First-principles data

compound & system & theory & result \\
\hline
[Si(OCH3)3(CH2CH2CH3)···Si(CH3)(OSiH3)3]‡ transition state on the gas-phase pathway to Si(CH3)(OCH3)2(CH2CH2CH3) + Si(OCH3)(OSiH3)3 & singlet path; second reactant: a molecular model of a methyl; surface modeled: a low-k organosilicate & ωB97X-D3(BJ) & distance between the Si and O atoms of the bond being made 1.79 angstrom; Mayer bond order of the developing silicon–oxygen bond 0.77 \\
second intermediate in the aqueous cleavage of the Si-O bond of Si(CH3)(OH)2-OSiH3 (a cluster model of a low-k organosilicate) by HF & 3 further explicit waters, etchant at 1 mol/L, associative path; at this point: adduct & B3LYP-D4/C-PCM & Si–O(leaving group) distance 2.002 angstrom; Si–F distance to the incoming group 1.704 angstrom; angle between the newly bound group and the leaving group at the reaction center 174 deg \\
third intermediate in the aqueous cleavage of the Si-O bond of SiF3-OSi(OH)3 (a cluster model of SiO2) by NH3 & 3 further explicit waters, etchant at 1 mol/L, associative path; at this point: adduct & B3LYP-D4/C-PCM & Si–O(leaving group) distance 1.730 angstrom; Si–N distance to the incoming group 1.966 angstrom; angle between the newly bound group and the leaving group at the reaction center 177 deg \\
intermediate in the aqueous cleavage of the Si-O bond of Si(C3H7)(OH)2-OSiH3 (a cluster model of a low-k film or a silane's monolayer) by OH⁻ & 3 further explicit waters, etchant at 1 mol/L, associative path; at this point: adduct & B3LYP-D4/C-PCM & Si–O(leaving group) distance 1.785 angstrom \\
gaseous Si(OEt)4 & name: tetraethoxysilane (TEOS) & ωB97X-D3(BJ) & silicon–oxygen distance (centre to ligand) 1.630 angstrom; θ_min(O–Si–O) 106 deg; widest angle at silicon between two Si–O bonds 116 deg \\
third transition state in the aqueous cleavage of the Si-O bond of Si(OH)F2-OSiH3 (a cluster model of SiO2) by water (helped by acetic acid) & 3 further explicit waters, etchant at 1 mol/L, associative path; at this point: H transfer & B3LYP-D4/C-PCM & Si–O(leaving group) distance 1.859 angstrom; imaginary-mode frequency νi (magnitude) 235 cm^-1 \\
third intermediate in the aqueous cleavage of the Si-O bond of Si(OSiH3)2F-OSiH3 (a cluster model of SiO2) by water (helped by NH4⁺) & 3 further explicit waters, etchant at 1 mol/L, associative path; at this point: adduct & B3LYP-D4/C-PCM & Si–O(leaving group) distance 1.980 angstrom \\
gaseous Si(OMe)2(OEt)⁺ & singlet, cation of: ethoxodimethoxosilicon & ωB97X-D3(BJ) & silicon–oxygen distance (centre to ligand) 1.563 angstrom; θ_min(O–Si–O) 119 deg; widest angle at silicon between two Si–O bonds 121 deg \\
first transition state in the aqueous cleavage of the Si-O bond of SiH(OSiH3)2-OSiH3 (a cluster model of hydrogen silsesquioxane) by HF with H3O⁺ & 3 further explicit waters, etchant at 1 mol/L, its parts already together, associative path; at this point: Si-F forms and 3 H transfers & B3LYP-D4/C-PCM & Si–O(leaving group) distance 1.633 angstrom; imaginary-mode frequency νi (magnitude) 213 cm^-1; internuclear distance of the nascent Si–F bond 2.181 angstrom; ∠(forming bond, bond to LG) 83 deg \\
first intermediate in the aqueous cleavage of the Si-O bond of Si(OH)3-OGa(OH)2(H2O) (a cluster model of a silicate of Ga) by water (helped by H3PO4) & 3 further explicit waters, etchant at 1 mol/L, associative path; at this point: adduct & B3LYP-D4/C-PCM & Si–O(leaving group) distance 1.650 angstrom \\
third transition state in the aqueous cleavage of the Si-O bond of Si(OH)2-O in the ring Si(OH)2O(SiH2O)4 (a cluster model of SiO2) by water (helped by H3PO4) & 3 further explicit waters, etchant at 1 mol/L, associative path; at this point: Si-O breaks and H transfer & B3LYP-D4/C-PCM & Si–O(leaving group) distance 1.969 angstrom; imaginary-mode frequency νi (magnitude) 498 cm^-1 \\
intermediate in the aqueous cleavage of the Si-O bond of Si(OH)3-OH by F⁻ with NH4⁺ & 3 further explicit waters, etchant at 1 mol/L, its parts already together, associative path; at this point: adduct & B3LYP-D4/C-PCM & Si–O(leaving group) distance 1.742 angstrom; Si–F distance to the incoming group 1.764 angstrom; angle between the newly bound group and the leaving group at the reaction center 178 deg \\
intermediate in the aqueous cleavage of the Si-O bond of Si(OH)3-OAl(OH)3⁻ (a cluster model of a silicate of Al) by water & 3 further explicit waters, in pure water, associative path; at this point: adduct & B3LYP-D4/C-PCM & Si–O(leaving group) distance 1.891 angstrom \\
first transition state in the aqueous cleavage of the Si-O bond of Si(OSiH3)2(NH2)-OSiH3 (a cluster model of silicon oxynitride) by HF2⁻ & 3 further explicit waters, etchant at 1 mol/L, associative path; at this point: Si-F forms & B3LYP-D4/C-PCM & Si–O(leaving group) distance 1.615 angstrom; imaginary-mode frequency νi (magnitude) 109 cm^-1; internuclear distance of the nascent Si–F bond 2.352 angstrom; ∠(forming bond, bond to LG) 80 deg \\
gas-phase reaction Si(CH3)3(NHSi(CH3)3) + Si(OH)(NH2)3 → Si(CH3)3(OSi(NH2)3) + Si(CH3)3(NH2) & second reactant: a molecular model of a silanol on nitride; surface modeled: silicon nitride & ωB97X-D3(BJ) & Si-O bond length in the first product (bond formed by the reaction) 1.65 angstrom; Mayer bond order of the new Si-O bond in the first product 1.10; q_Hirshfeld(Si) at the reaction site in the first product 0.45 e; new H–N bond length in the second product 1.01 angstrom; Mayer bond order between the newly bonded H and N atoms in the second product 0.95 \\
INT2 for Si–O cleavage by H3PO4 in the SiO2 cluster model SiF3-OSi(OH)3 in aqueous solution & 3 further explicit waters, etchant at 1 mol/L, associative path; at this point: adduct & B3LYP-D4/C-PCM & Si–O(leaving group) distance 1.711 angstrom \\